First-principles data

ZrCu2Al2 intermetallic in No. 139 by DFT (r2SCAN) -> PDOS(E_F) of zirconium 4d orbitals per eV per atom of Zr 1.37, PDOS(E_F) of copper 3d orbitals per eV per atom of Cu 0.14, PDOS(E_F) of aluminum 3p orbitals per eV per atom of Al 0.23
Sc5AuAl4 intermetallic in No. 123 by DFT (r2SCAN) -> PDOS(E_F) of scandium 3d orbitals per eV per atom of Sc 0.68, PDOS(E_F) of gold 5d orbitals per eV per atom of Au 0.17, PDOS(E_F) of aluminum 3p orbitals per eV per atom of Al 0.16